First-principles data

## Cs₂O₈S₂ in #14
DFT (r2SCAN) results
EFG Vzz (Cs): -2.34 ×10²¹ V/m²
electric field gradient asymmetry η at the cesium nucleus: 0.90
unsigned quadrupole coupling constant (QCC) of Cs: 0.194 MHz
highest Cs NQR frequency: 0.038 MHz
EFG Vzz (S): 7.72 ×10²¹ V/m²
electric field gradient asymmetry η at the sulfur nucleus: 0.09

## VRu2Rh in P4/mmm
DFT (r2SCAN) results
EFG Vzz (V): -0.53 ×10²¹ V/m²
electric field gradient asymmetry η at the vanadium nucleus: 0.00
unsigned quadrupole coupling constant (QCC) of V: 0.672 MHz
highest V NQR frequency: 0.144 MHz
EFG Vzz (Ru): -1.08 ×10²¹ V/m²
electric field gradient asymmetry η at the ruthenium nucleus: 0.77